First-principles data

| Formula | Space group | Case | Functional | Electron-phonon resistivity at 300 K [μΩ·cm] |
|---|---|---|---|---|
| RuRhAl2 | Fm-3m | on the lattice of RuNiAl2 | DFT-PBEsol | 2.4 |
| Pd₂PtTi | Cmcm, no. 63 | lattice fixed to that of TiPtNi₂ | DFT (r2SCAN) | 18.5 |
| In₃Ca | Pm-3m, no. 221 | - | DFT-PBEsol | 10.7 |
| Hf2N | Pnnm | - | DFT (r2SCAN) | 28.3 |